DFT results

formula	space group	case	expt.	functional	result
ordered Cs0.5Rb0.5F	P4/mmm, tetragonal	-	-	PBE+D3(BJ)	theoretical bandgap 5.2 eV
HfSiO4	I41/amd	(110) surface, 9.4 Å film	-	DFT (r2SCAN)	electron affinity (EA) 3.3 eV
alpha-PbF2	Pnma	In substituting for Pb, 12.5% In	-	DFT (PBEsol)	total spin magnetic moment of the cell 1 μB; largest local magnetic moment (spin contribution) 0.301 μB
CsCl-type MgRh	Pm-3m	neutral Mg vacancy, 32-atom cell, Mg-rich	-	PET-MAD-S 1.6 (machine-learned potential)	E_form 3.5 eV
cubic La2O3	Ia-3, cubic	-	a = 11.38 Å (bixbyite type)	DFT (r2SCAN)	lattice parameter along the a axis 11.37 Å
AlBN2	Pmc21	neutral H interstitial, 64-atom cell, from the pure elements	-	DFT (PBEsol)	E_form 3.1 eV
SrBiS2F	P4/nmm, tetragonal	two-dimensional (2D) nanosheet, 2 layers	-	r²SCAN+D3(BJ)	average nearest-neighbor distance 2.552 Å; thickness t measured between outermost atomic centres 24.71 Å; average interlayer distance d 13.93 Å
LaOI	P4/nmm, tetragonal	-	-	SevenNet-l3i5+D3(BJ) (machine-learned potential)	ΔEf -3.0 eV atom⁻¹